First-principles data

vdW-DF run on Ge3Si (C2/m) finished: calculated lowest direct bandgap = 0.675 eV
HSE06@PBE run on monoclinic ordered Ga0.5Al0.5N (010) (Cm, no. 8), 7.9 Å film finished: calculated lowest direct bandgap = 3.355 eV